DFT results

a single F adatom supported on a MoSe2 monolayer sheet was studied in rev-vdW-DF2 (remark: not checked against measurements), where its adsorption energy referenced to the isolated gas-phase atom (negative if bound) equals -1.943 eV. an Al monomer on Ru(10-10) was studied in RPBE (remark: the same calculation in r2SCAN+rVV10 missed its lab check on metal adatoms; the program warned about an electronic state; the slab's magnetism may be an artefact), where its adsorption energy referenced to the isolated gas-phase atom (negative if bound) equals -4.216 eV.